{"formula": "wurtzite GaN", "sg": "P6_3mc, No. 186", "case": "Ca atom occupying a Ga lattice site, charge +1, spin 1, about Cs symmetry, nucleus: Ga with 4 N at 1.91 to 1.98 Å, 1.98 Å from the atom with the most spin, mean of 2 alike", "xc": "r2SCAN on HSE06 geometries", "quadrupole coupling eQVzz/h of ⁶⁹Ga [MHz]": 19.3, "net spin on the atom (in its Voronoi cell) [electrons]": -0.006}
{"formula": "monoclinic Ga2O3", "case": "W atom occupying a Ga lattice site, charge 0, spin 3/2, on the Ga site with 6 O at a mean 2.00 Å, about Cs symmetry, nucleus: Ga with 4 O at 1.83 to 1.87 Å, 3.43 Å from the atom with the most spin, mean of 2 alike", "xc": "PBEsol on HSE06 geometries", "quadrupole coupling eQVzz/h of ⁶⁹Ga [MHz]": 15.6, "net spin on the atom (in its Voronoi cell) [electrons]": 0.005}